First-principles data

With DFT-PBEsol, we obtain for the C$_\text{N}$ defect (site 1 of 4) in rhombohedral GeSi$_{2}$N$_{4}$ (R3m, no. 160) (site fraction 1/16) an a-axis length of 5.591 angstrom, a c of 13.81 angstrom, an average distance from the dopant site to its 4 nearest neighbors of 1.924 angstrom and a relative change in volume per atom of 1.052 %.

Calculations on Sb4S3Te3 (C2/m) with HSE06@PBE yield a computed direct band gap of 0.675 eV.

Calculations on a neutral O vacancy (next to 3 In and 1 Zn) in CdZnIn4O8 (F-43m) (28-atom cell) with DFT-PBE yield an avg. 1NN radial relaxation around the defect (+ outward, − inward) of 0.094 angstrom and a largest displacement of a host atom of 0.502 angstrom.

With PBE+D3(BJ), we obtain for ZrPtS2Se2 (P-3m1) an a-axis length of 3.660 angstrom and a c of 21.72 angstrom.